{"compound": "Si dangling bond (backed by three O) with added H near the interface of nitrided SiO2 on Si(001)", "system": "5.9 Å into the amorphous SiO2 from interface 1", "method": "r2SCAN", "remark": "one site in one model; a lower structure may be missing; the same calculation in HSE06 missed its lab check", "binding energy (positive if bound) relative to interstitial H 5.2 Å into the amorphous SiO2 (Fermi level at the VBM of Si) [eV]": 3.11, "binding energy (positive if bound) relative to interstitial H 5.2 Å into the amorphous SiO2 (Fermi level at mid-gap of Si) [eV]": 3.49, "binding energy (positive if bound) relative to interstitial H 5.2 Å into the amorphous SiO2 (Fermi level at the CBM of Si) [eV]": 3.14}